DFT results

At the RPBE//r²SCAN+rVV10 level, the reaction 1/2 H2(g) → H(surface) on initially bare Ni(111), after adsorbing 1.6 H per nm² (0.62 nm² cell) (remark: r2SCAN+rVV10 missed its lab check) shows a mean energy of reaction for building up this coverage from zero of -0.36 eV.

At the RPA@PBEsol//r²SCAN+rVV10 level, the reaction O(surface) + 2 HF(g) → 2 F(surface) + H2O(g) on restructured a-HfO2 with F after substituting 2 F for each of 3.3 O atoms per nm² (1.20 nm² cell) (remark: not checked against measurements; a rebuilt layer, which a real surface needn't reach; one patch of a glass that a learned potential made; the slab may be too thin) shows a mean energy of reaction for building up this coverage from zero of -1.41 eV.

At the r²SCAN+rVV10 level, the reaction H(g) → H(surface) on initially bare bixbyite In2O3(111), after adsorbing 20.3 H per nm² (1.78 nm² cell) (remark: not checked against measurements; a rebuilt layer, which a real surface needn't reach; electrons probably enter the slab's conduction band, so it's sensitive to the cell and method) shows a mean energy of reaction for building up this coverage from zero of -2.40 eV.

At the RPBE//r²SCAN+rVV10 level, the reaction Cl(g) → Cl(surface) on InP(110) slab, initially bare, with Cl surface coverage of 8.2 atoms per square nanometre (1.47 nm² cell) (remark: r2SCAN+rVV10 missed its lab check on metals; a rebuilt layer, which a real surface needn't reach) shows a mean energy of reaction for building up this coverage from zero of -2.63 eV.

According to RPBE//r²SCAN+rVV10, the reaction OH(surface) + HF(g) → F(surface) + H2O(g) on geminally hydroxylated α-quartz SiO2(0001) (9.7 silanols per nm²) after 3.5 OH per nm² have been replaced with F (1.44 nm² cell) (remark: not checked against measurements) has a mean energy of reaction for building up this coverage from zero of -0.28 eV and a mean ΔE_rxn from 0.7 nm⁻² up to this coverage of -0.30 eV.

According to r²SCAN+rVV10, the reaction N(surface) + H2O(g) + 1/2 H2(g) → O(surface) + NH3(g) on initially bare TiN(100), after replacing 5.6 N per nm² by O (0.71 nm² cell) (remark: not checked against measurements) has a mean energy of reaction for building up this coverage from zero of -0.44 eV and a mean ΔE_rxn from 2.8 nm⁻² up to this coverage of -0.36 eV.

According to RPBE//r²SCAN+rVV10, the reaction 1/2 H2(g) → H(surface) on initially bare CoSi2(111), ending in a Si-Co-Si trilayer, after adsorbing 16.4 H per nm² (1.10 nm² cell) (remark: not checked against measurements) has a mean energy of reaction for building up this coverage from zero of -0.12 eV and a mean ΔE_rxn from 12.8 nm⁻² up to this coverage of 0.19 eV.

According to r²SCAN+rVV10, the reaction 1/2 F2(g) → F(surface) on clean Ir(111) surface after uptake of 3.9 F atoms/nm² (0.76 nm² cell) (remark: this method missed its lab check) has a mean energy of reaction for building up this coverage from zero of -2.65 eV and a mean ΔE_rxn from 1.3 nm⁻² up to this coverage of -2.65 eV.

At the RPBE//r²SCAN+rVV10 level, the reaction 1/2 H2(g) → H(surface) on clean Ru(0001) surface after uptake of 23.8 H atoms/nm² (0.76 nm² cell) (remark: r2SCAN+rVV10 missed its lab check) shows a mean energy of reaction for building up this coverage from zero of -0.11 eV and a mean ΔE_rxn from 15.9 nm⁻² up to this coverage of 0.48 eV.

At the r²SCAN+rVV10 level, the reaction 1/2 Br2(g) → Br(surface) on initially bare Mo(110), after adsorbing 1.2 Br per nm² (0.84 nm² cell) (remark: this method missed its lab check) shows a mean energy of reaction for building up this coverage from zero of -3.08 eV.

At the HSE06//r²SCAN+rVV10 level, the reaction OH(surface) + 1/2 Cl2(g) → Cl(surface) + 1/2 O2(g) + 1/2 H2(g) on hydroxylated (0001) surface of wurtzite ZnO with 5.6 nm⁻² bridging OH, after Cl-for-OH exchange of 0.9 nm⁻² (1.08 nm² cell) (remark: not checked against measurements; a rebuilt layer, which a real surface needn't reach; the polar slab has an unscreened field) shows a mean energy of reaction for building up this coverage from zero of 0.41 eV.

At the HSE06//r²SCAN+rVV10 level, the reaction NH2(surface) + HF(g) → F(surface) + NH3(g) on AlN(0001) (initially 0.75 ML NH2 + 0.25 ML NH3 filling the Al top sites) with 9.0 F atoms per nm² in place of NH2 (1.00 nm² cell) (remark: not checked against measurements; the polar slab has an unscreened field) shows a mean energy of reaction for building up this coverage from zero of -1.43 eV and a mean ΔE_rxn from 6.0 nm⁻² up to this coverage of -1.12 eV.

At the RPBE//r²SCAN+rVV10 level, the reaction HF(g) → F(surface) + 1/2 H2(g) on initially bare NiAl(110), after adsorbing 17.3 F per nm² (0.92 nm² cell) (remark: r2SCAN+rVV10 missed its lab check; a rebuilt layer, which a real surface needn't reach) shows a mean energy of reaction for building up this coverage from zero of -1.16 eV.

At the r²SCAN+rVV10 level, the reaction 2 N(surface) + 3 H2O(g) → 3 O(surface) + 2 NH3(g) on initially bare β-Si3N4(10-10), after replacing 2 N by 3 O at 1.5 places per nm² (1.32 nm² cell) (remark: not checked against measurements; a rebuilt layer, which a real surface needn't reach) shows a mean energy of reaction for building up this coverage from zero of -7.39 eV and a mean ΔE_rxn from 0.8 nm⁻² up to this coverage of -7.54 eV.

At the rev-vdW-DF2//r²SCAN+rVV10 level, the reaction F(g) → F(surface) on clean W(110) surface after uptake of 4.7 F atoms/nm² (0.85 nm² cell) (remark: r2SCAN+rVV10 missed its lab check) shows a mean energy of reaction for building up this coverage from zero of -5.09 eV.

At the RPBE//r²SCAN+rVV10 level, the reaction Cl(g) → Cl(surface) on initially bare Cu(100), after adsorbing 1.0 Cl per nm² (1.01 nm² cell) (remark: r2SCAN+rVV10 missed its lab check) shows a mean energy of reaction for building up this coverage from zero of -2.93 eV.